{"compound": "thermal ALD of Ru on Ru(0001) from Ru(dmpd)2, then O3", "system": "doses: 10 Pa for 2 s then 100 Pa for 10 s, with 5 s purges, dmpd: 2,4-dimethylpentadienyl", "method": "a mean-field microkinetic model on rev-vdW-DF2 (worse than guessing on published processes)", "remark": "this model missed its lab check; the model has no sink for the precursor's carbon, so any that stays limits growth; no sign that the precursor is stable; rests on which adsorbates are assumed to crowd each other; the precursor may go on decomposing, so the real window may end far lower; the film may be impure", "upper bound of the ALD temperature window, 50–400 °C scan [°C]": 400}